Compound; System; Method; Effective coordination number of titanium; Mean bond distance of Ti to its bonded neighbours [Å]; Effective coordination number of zirconium; Mean bond distance of Zr to its bonded neighbours [Å]; Effective coordination number of oxygen; Mean bond distance of O to its bonded neighbours [Å]
polar orthorhombic (Pca21) ZrO2 with Ti on 6.25% of the cation sites; (111) film at +2% biaxial strain, one quasi-random Zr30Ti2O64 cell; r²SCAN+rVV10; 5.4; 1.978; 6.5; 2.146; 3.2; 2.133